First-principles data

Calculations on Ba8NBi4F (C2/m) with DFT-LDA yield a shortest Bi nearest-neighbour distance of 3.389 Å and a longest Bi bond length in the first coordination shell of 3.846 Å.

Calculations on Bi2Hg3S2Cl8 (C2/m, monoclinic) with r2SCAN+D3(BJ) yield a shortest Bi nearest-neighbour distance of 2.602 Å and a longest Bi bond length in the first coordination shell of 3.084 Å.